Computed values

When a PKA on the O sublattice of Al$_{2}$O$_{3}$ (corundum, PKA CN = 4 (Al), N = 190 atoms, T = 0 K, impulse ~3° off a ligand→PKA vector and 45° off a PKA→ligand vector, polar angle 60° from c, impact parameter b = 1.0 Å for the O atom 4.5 Å ahead, one MD run with E$_{PKA}$ = 35.7 eV) is calculated with r2SCAN molecular dynamics, the distance of the struck atom from its site (at 2.71 fs) is 0.55 Å, the distance of the struck atom from its site (at 3.81 fs) is 0.77 Å, the distance of the struck atom from its site (at 5.52 fs) is 1.08 Å, the distance of the struck atom from its site (at 8.69 fs) is 1.56 Å, the distance of the struck atom from its site (at 12.51 fs) is 2.07 Å and the distance of the struck atom from its site (at 18.45 fs) is 2.83 Å.